Q: What does DFT-r2SCAN give for the barium fluoride BaF4 [P2_1/m]?
A: The mean Bader charge (Ba) is 1.77 e and the mean Bader charge (F) is -0.44 e.

Q: What does DFT-r2SCAN give for the Pd-Pt-Cu compound PdPt2Cu9 [P4/mmm]?
A: The mean Bader charge (Pd) is -0.40 e, the mean Bader charge (Pt) is -0.69 e and the mean Bader charge (Cu) is 0.20 e.

Task: estimate the DFT-r2SCAN result for Sc3Pd4Zn [R-3m].
Answer: mean Bader charge (Sc) 1.62 e, mean Bader charge (Pd) -1.25 e and mean Bader charge (Zn) 0.16 e

Task: estimate the r2SCAN+U result for CsV2P5O16 [Pc].
Answer: mean Bader charge (Cs) 0.94 e, mean Bader charge (V) 2.09 e, mean Bader charge (P) 3.88 e and mean Bader charge (O) -1.53 e